{"formula": "grain boundary diffusion of Ga along the Σ5 (210)[001] symmetric tilt grain boundary in fcc Cu", "xc": "PBEsol", "remark": "the same calculation in r2SCAN missed its lab check; may depend on the cell's width", "Ga interstitial(cy) migration barrier along [1-20] [eV]": 0.98}